Computed values

Within r²SCAN ΔSCF, Ca on Ga's site next to F on N's site in wurtzite GaN (space group P63mc) (charge +1, atom: Ca with 3 N at 2.21 to 2.24 Å and 1 F at 2.22 Å, part of the defect) (remark: such values missed their lab check, which had only other elements) is found to have a Ca 2p core-level shift with respect to Ca_Ga in the -1 charge state of 1.62 eV, a Ca 2p initial-state CLS vs. Ca_Ga (q = -1) of 1.61 eV and a final-state contribution to the Ca 2p core-level shift relative to Ca on the Ga site in charge state -1 of 0.01 eV.

Within r²SCAN ΔSCF, Ca on Al's site next to Ge on Al's site in alpha-Al2O3 (space group R-3c) (charge 0, atom: Ca with 6 O at 2.07 to 2.33 Å, part of the defect) (remark: such values missed their lab check, which had only other elements) is found to have a Ca 2p core-level shift with respect to Ca_Al in the -1 charge state of 0.58 eV, a Ca 2p initial-state CLS vs. Ca_Al (q = -1) of 0.60 eV and a final-state contribution to the Ca 2p core-level shift relative to Ca on the Al site in charge state -1 of -0.02 eV.

The Ca-Ti pair (CaHf–TiHf) in monoclinic hafnium oxide (charge -2, atom: Ca with 7 O at 2.20 to 2.42 Å, part of the defect) was studied in r²SCAN ΔSCF (remark: such values missed their lab check, which had only other elements), where its Ca 2p core-level shift with respect to Ca_Hf in the -2 charge state equals 0.25 eV, its Ca 2p initial-state CLS vs. Ca_Hf (q = -2) equals 0.26 eV and its final-state contribution to the Ca 2p core-level shift relative to Ca on the Hf site in charge state -2 equals -0.01 eV.